DFT results

1. (110) Ni$_3$CoSc$_4$ surface [P4/mmm], 4.4 Å thick layer: PBEsol E$_{surf}$ 1.44 J m-2